Computed values

clean Pt(111), one impact of a neutral 6.8 eV Xe atom, 30° off normal, 0 K slab, initial line of flight 1.73 and 1.21 Å from two Pt atoms of the top layer, depth z positive into the slab from the outermost host atom by r2SCAN molecular dynamics (remark: one trajectory, not a mean) -> kinetic energy of the projectile (at 1.3 fs) 6.86 eV, kinetic energy of the projectile (at 24 fs) 6.91 eV, kinetic energy of the projectile (at 44.4 fs) 6.89 eV, kinetic energy of the projectile (at 65 fs) 6.55 eV, kinetic energy of the projectile (at 86.6 fs) 5.25 eV, kinetic energy of the projectile (at 113.4 fs) 1.80 eV
clean W(100), one impact of a neutral 15 eV He atom, target at 0 K, bombarded at normal incidence, line of incidence 1.41 and 1.74 Å from two W atoms in the top surface plane, depth zero at the highest host atom, negative on the vacuum side by r2SCAN molecular dynamics (remark: one trajectory, not a mean) -> kinetic energy of the projectile (at 17.5 fs) 0.17 eV, kinetic energy of the projectile (at 18.6 fs) 2.06 eV, kinetic energy of the projectile (at 25.7 fs) 8.66 eV, kinetic energy of the projectile (at 31.4 fs) 12.52 eV, kinetic energy of the projectile (at 34 fs) 12.88 eV, kinetic energy of the projectile (at 39.2 fs) 13.03 eV
chlorine-terminated silicon (100) in the 2×1 reconstruction (one Cl at each end of every dimer), one impact of a neutral 25 eV Ar atom, incident along the normal, on a line that passes 0.51 Å from Cl 1.9 Å above the top and 0.27 Å from Si at the top, slab at 0 K, depths below the host's highest atom, negative above it by r2SCAN molecular dynamics (remark: one trajectory, not a mean) -> kinetic energy of the projectile (at 45.9 fs) 3.02 eV, kinetic energy of the projectile (at 63.7 fs) 1.76 eV, kinetic energy of the projectile (at 87.9 fs) 1.18 eV, kinetic energy of the projectile (at 116 fs) 0.73 eV, kinetic energy of the projectile (at 200 fs) 0.28 eV, kinetic energy of the projectile (at 242 fs) 0.28 eV
fluorinated monoclinic HfO2(-111), with 18.3 F per nm², one impact of a neutral 25 eV Ar atom, incident along the normal, aimed at a point 0.1 Å from the middle of the widest gap between the top atoms, on a line that passes 1.73 Å from F 1.0 Å above the top and 1.85 Å from F 0.3 Å above the top, slab at 0 K, depths below the host's highest atom, negative above it by r2SCAN molecular dynamics (remark: one trajectory, not a mean) -> kinetic energy of the projectile (at 1.2 fs) 25.03 eV, kinetic energy of the projectile (at 7.1 fs) 25.01 eV, kinetic energy of the projectile (at 13 fs) 24.61 eV, kinetic energy of the projectile (at 19.1 fs) 22.63 eV, kinetic energy of the projectile (at 25.6 fs) 14.29 eV, kinetic energy of the projectile (at 30.4 fs) 3.56 eV